Pm-3m CsPbCl3(100) on Fd-3m Co3O4(100); r2SCAN+rVV10; ideal work of separation 0.91 J m-2; smallest cross-interface atomic separation 2.24 angstrom; interface dipole -0.22 eV
Mo5Si3(110) (I4/mcm)/CdS(110) (F-43m) junction; r2SCAN+rVV10 (remark: this method failed a lab check: work of separation); ideal work of separation 2.01 J m-2
YNi2(100) (Fd-3m)/TlInSe2(110) (I4/mcm) junction; r2SCAN+rVV10 (remark: this method failed a lab check: work of separation); ideal work of separation 2.18 J m-2
Nb2O5(111) (B-type pentoxide structure)/Al(111) interface; r2SCAN+rVV10 (remark: this method failed its lab check); ideal work of separation 1.04 J m-2; work of adhesion (lesser of the work of separation and twice the metal surface energy) 1.04 J m-2; contact angle θ 90 deg
Pbam PbZrO3(001) on P4/nmm LaSF(001); r2SCAN+rVV10; ideal work of separation 1.36 J m-2; smallest cross-interface atomic separation 2.37 angstrom; interface dipole -1.54 eV
Fm-3m Cu(100) on Fm-3m MnS(100); r2SCAN+rVV10 (remark: this method failed a lab check: work of separation); ideal work of separation 1.34 J m-2
P41212 Ti5Si4(001) on P-4m2 HgCdTe2(001) [zincblende (100)]; r2SCAN+rVV10 (remark: this method failed a lab check: work of separation); ideal work of separation 1.61 J m-2
ZnSe(110) (F-43m)/Ge(110) (Fd-3m) junction, fit 2; r2SCAN+rVV10; work of separation W_sep 1.07 J m-2; min. cross-interface atomic distance 2.39 angstrom; interface dipole 0.03 eV
OsB2(210) (ruthenium diboride structure)/NiAl(110) interface; r2SCAN+rVV10; ideal work of separation 3.02 J m-2; work of adhesion (lesser of the work of separation and twice the metal surface energy) 3.02 J m-2; contact angle θ 59 deg; equilibrium interfacial distance d0 1.31 angstrom
Sb2Te3(0001) (R-3m)/SrO2(001) (I4/mmm) junction; r2SCAN+rVV10; ideal work of separation 0.35 J m-2; smallest cross-interface atomic separation 3.31 angstrom; interface dipole 0.28 eV
TaB(101) (CrB structure)/Na(110) interface; r2SCAN+rVV10; ideal work of separation 1.36 J m-2; work of adhesion (lesser of the work of separation and twice the metal surface energy) 0.53 J m-2; contact angle θ 0 deg; equilibrium interfacial distance d0 2.24 angstrom
AlF3(10−10) (rhombohedral trifluoride structure)/W(110) interface; r2SCAN+rVV10 (remark: this method failed a lab check: a work of adhesion's change between two substrates); ideal work of separation 0.99 J m-2; work of adhesion (lesser of the work of separation and twice the metal surface energy) 0.99 J m-2; contact angle θ 138 deg
AlSb(111)B (F-43m)/NiTiO3(0001) (R-3) junction; r2SCAN+rVV10; ideal work of separation 1.69 J m-2; smallest cross-interface atomic separation 1.79 angstrom; interface dipole 0.92 eV
ScGe2(010) (Cmcm)/SnTe(110) (Fm-3m) junction; r2SCAN+rVV10 (remark: this method failed a lab check: work of separation); ideal work of separation 1.20 J m-2
ZnCr2O4(100) (Fd-3m)/Ba2CaWO6(001) (I4/m) junction; r2SCAN+rVV10; ideal work of separation 1.97 J m-2; smallest cross-interface atomic separation 1.79 angstrom; interface dipole 2.65 eV
ZrH2(112) (I4/mmm)/LaBi(100) (Fm-3m) junction; r2SCAN+rVV10; ideal work of separation 1.27 J m-2; smallest cross-interface atomic separation 2.65 angstrom; contact potential difference Φ(ZrH2) − Φ(LaBi) -0.67 eV